First-principles data

magnesium hafnium nitride MgHf3N4 in #221, (100) facet, slab: large by r²SCAN => adsorption energy of NH3 calculated with the r²SCAN functional -0.97 eV
ScW2 intermetallic in #227 by r²SCAN (remark: −1.42 eV on another face) => adsorption energy of NH3 calculated with the r²SCAN functional -1.16 eV
barium nickel oxide Ba6Ni5O15 in #155, (01-12) facet by r²SCAN => adsorption energy of NH3 calculated with the r²SCAN functional -0.74 eV
Ta5Mo4Mn intermetallic in #12, (510) facet, slab: large by r²SCAN => adsorption energy of NH3 calculated with the r²SCAN functional -1.06 eV, r2SCAN adsorption energy difference (H2O minus NH3) 0.341 eV
CHf2N(10-14) slab in #166, slab: large by r²SCAN => adsorption energy of NH3 calculated with the r²SCAN functional -0.85 eV
BeSO4 in I-4, (100) surface by r²SCAN => adsorption energy of NH3 calculated with the r²SCAN functional -1.69 eV
nickel monogermanide(110) slab in #221 by r²SCAN => adsorption energy of NH3 calculated with the r²SCAN functional -0.40 eV
YAg6Zn6 in Immm by r²SCAN (remark: −1.24 eV and −0.75 eV on other faces) => adsorption energy of NH3 calculated with the r²SCAN functional -1.19 eV